Simulation summary

formula  symmetry  functional  result
AlZnTa4C2  No. 187  DFT-r2SCAN  nearest neighbours (Ta–C) 2.16 Å; nearest neighbours (Ta–Zn) 2.83 Å; nearest neighbours (Ta–Al) 2.86 Å
ZrTm3Li3Se8  No. 166  DFT-r2SCAN  electron mass (in the ab plane) 0.61 m_e; electron mass (along c) 1.1 m_e
Ga2Ni4Co2C  No. 123  DFT-r2SCAN  states at the Fermi level per eV per atom of its element (Co 3d) 0.35; states at the Fermi level per eV per atom of its element (Ni 3d) 0.29; states at the Fermi level per eV per atom of its element (Ga 4s) 0.010; states at the Fermi level per eV per atom of its element (Ga 4p) 0.052; states at the Fermi level per eV per atom of its element (C 2p) 0.043
Ru2ThGeSi  No. 107  DFT-r2SCAN  mean Bader basin volume (Th) 21.3 Å³; mean Bader basin volume (Ru) 18.6 Å³; mean Bader basin volume (Ge) 16.6 Å³; mean Bader basin volume (Si) 13.6 Å³
Ba2AgAu3As4  P-4m2  DFT-r2SCAN  electrons per atom (filled shells, As 4s) 1.8; band centre from the Fermi level (filled shells, As 4s) -10.92 eV; electrons per atom (filled shells, As 4p) 4.0; band centre from the Fermi level (filled shells, As 4p) -3.18 eV
Ti5S4  I4/m  DFT-r2SCAN  states at the Fermi level per eV per atom of its element (Ti 3d) 1.29; states at the Fermi level per eV per atom of its element (S 3p) 0.12
Sn2Ga3  No. 166  DFT-r2SCAN  mean Bader basin volume (Ga) 19.5 Å³; mean Bader basin volume (Sn) 27.1 Å³
β-quartz GeO2  -  DFT-r2SCAN  mean Bader charge (Ge) 2.61 e; mean Bader charge (O) -1.31 e